Crystal, Symmetry, Case, Method, Static permittivity
PdCsBr3, "C2/m, No. 12", -, DFT (r2SCAN), 6
BaSiP2O8, "C2/m, No. 12", "-3% uniaxial strain along [010], other dimensions held", DFT (PBEsol), 8